DFT results

With r2SCAN+U, we obtain for Ba4Cu6F19 (I23) a ΔH<sub>f</sub> of -2.81 eV atom⁻¹.

Calculations on BaPdGe2 (R-3m) with r²SCAN yield a ΔH<sub>f</sub> of -0.66 eV atom⁻¹.

Calculations on Pt5Ge2 (C2/c) with r²SCAN yield a ΔH<sub>f</sub> of -0.27 eV atom⁻¹.

With r²SCAN, we obtain for LaZn<sub>4</sub>Ge<sub>3</sub> (P4/mmm) a ΔH<sub>f</sub> of -0.29 eV atom⁻¹.

Calculations on K<sub>2</sub>BeMnCl<sub>6</sub> (R32) with r2SCAN+U+rVV10 yield a ΔH<sub>f</sub> of -1.78 eV atom⁻¹.

Calculations on LiIn<sub>2</sub>Br<sub>3</sub> (Pnma) with r2SCAN+rVV10 yield a ΔH<sub>f</sub> of -1.02 eV atom⁻¹.

Calculations on Er<sub>5</sub>Ir<sub>4</sub>Si<sub>10</sub> (P4/mbm) with r²SCAN yield a ΔH<sub>f</sub> of -0.96 eV atom⁻¹.

With r²SCAN, we obtain for MnTiVS<sub>4</sub> (Cm) a ΔH<sub>f</sub> of -1.32 eV atom⁻¹.

With r²SCAN, we obtain for YNiZnGe<sub>2</sub> (I-4m2) a ΔH<sub>f</sub> of -0.59 eV atom⁻¹.

Calculations on CoNi7Pt4 (P-1) with r²SCAN yield a ΔH<sub>f</sub> of -0.09 eV atom⁻¹.

With r²SCAN, we obtain for Ag<sub>2</sub>MgSiS<sub>4</sub> (I-4) a ΔH<sub>f</sub> of -0.79 eV atom⁻¹.

With r²SCAN, we obtain for Sr<sub>2</sub>CoAuN (P4/mmm) a ΔH<sub>f</sub> of -0.65 eV atom⁻¹.